Calculated properties

C14H10ClN3O3S [P-1] by r2SCAN meta-GGA -> r2SCAN gap without SOC 2.08 eV
RhLiI4 [C2/m] by r2SCAN meta-GGA -> r2SCAN gap without SOC 0.63 eV
(NH4)2Zn(H2P2O7)2·2H2O [P-1] by r2SCAN meta-GGA -> r2SCAN gap without SOC 5.83 eV
LaSb5O12 [R-3m] by r2SCAN meta-GGA -> r2SCAN gap without SOC 3.91 eV
MgCaBaAs2 [Cmc2_1] by r2SCAN meta-GGA -> r2SCAN gap without SOC 1.00 eV
Ba3AlN3 [P63/m] by r2SCAN meta-GGA -> r2SCAN gap without SOC 0.56 eV
In2AgTe3At [Cm] by r2SCAN meta-GGA -> r2SCAN gap without SOC 0.70 eV
NbO5As [P4/n] by r2SCAN meta-GGA -> r2SCAN gap without SOC 3.66 eV
Cd4MgTe5 [I-4m2] by r2SCAN meta-GGA -> r2SCAN gap without SOC 1.52 eV
C28H32ClCuN8S4 [I-4] by r2SCAN meta-GGA -> r2SCAN gap without SOC 2.73 eV
sodium tetrachloroiodate [C2/c] by r2SCAN meta-GGA -> r2SCAN gap without SOC 2.55 eV
C20H22AuF6N2O6Sb [P-1] by r2SCAN meta-GGA -> r2SCAN gap without SOC 3.12 eV